formula, functional, shortest bond from adsorbate C to surface Rh [Å], longest C-C bond length within the adsorbate [Å]
adsorbed cyclo-CCCH2CHCHCCHCH on the (111) surface of rhodium, rev-vdW-DF2, 1.98, 1.54